hexagonal Au2InSn (space group P-6m2), 1:1 superlattice by PBEsol → E_form -0.2 eV per atom
hexagonal InSb2 (space group P6/mmm) by PET-MAD-S 1.6 (machine-learned potential) → E_form 0.2 eV per atom
orthorhombic CoAgPtNiAl4 (space group Pmmm), 1:1 superlattice by rVV10 → E_form -0.5 eV per atom
orthorhombic InAl2PSb2 (space group Imm2) by PBEsol+D3(BJ) (remark: doubtful: it includes the strain energy of another functional's geometry) → E_form -0.1 eV per atom
orthorhombic TaTiSi2 (space group Pmc2_1), 2:2 superlattice by SCAN (remark: doubtful: it includes the strain energy of another functional's geometry) → E_form -0.6 eV per atom
C15 LaOs2 (space group Fd-3m) by PBEsol → E_form 0.0 eV per atom
trigonal SiGeS4 (space group P-3m1), 1:1 superlattice by TM (remark: doubtful: it includes the strain energy of another functional's geometry) → E_form -0.5 eV per atom
cubic PtIn2 (space group Fm-3m) by HSE06 → E_form -0.6 eV per atom
trigonal YLuH2ClI3 (space group P3m1), 1:1 superlattice by r2SCAN+D3(BJ) → E_form -1.7 eV per atom
tetragonal Fe6Al2N (space group P4/mmm) by MACE-MPA-0 (machine-learned potential) → E_form -0.2 eV per atom
cubic LaAlO3 by r2SCAN → E_form -3.7 eV per atom; vs experimental value: LaAlO3 (perovskite, R-3c): formation enthalpy = -1801.6 kJ/mol, or -3.7345 eV/atom (298 K)
tetragonal SrLiCuO2 (space group P-4m2), 2:2 superlattice by vdW-DF-C09 (remark: doubtful: it includes the strain energy of another functional's geometry) → E_form -2.0 eV per atom